Computed values

1. elemental silicon (Si), F at an interstitial site (F<sub>i</sub>), T<sub>d</sub> configuration in charge state -1: PBEsol at r2SCAN's lattice (remark: may depend on the cell's size and k-points) mean F–Si distance (defect F to 4 Si neighbours) 2.327 Å